DFT results

Formula & Space group & Functional & Remark & Lowest optical phonon frequency at Γ (imaginary shown as negative) [cm⁻¹] \\
\hline
VSiW & I4mm & r2SCAN & doubtful: differences from other cells or methods may come from unequal k-meshes, smearings or other settings & 169.6 \\